DFT results

HSE06+D3(BJ)//r2SCAN+rVV10 predicts that a 2-atom Re cluster on α-cristobalite SiO2(101) with 4.9 F per nm² (lowest form found, unreacted with the surface) (remark: the same calculation in r2SCAN+rVV10 missed its lab check; may include a change of the surface itself; rests on an intact structure that is metastable against reacting with the surface) has an average adatom–adatom binding energy per atom of the cluster, isolated-adatom reference (positive = attractive) of 1.06 eV, an energy cost of splitting off one atom as an isolated adatom of 2.12 eV and a mean adsorption energy per atom relative to free atoms (positive = exothermic) of 1.40 eV.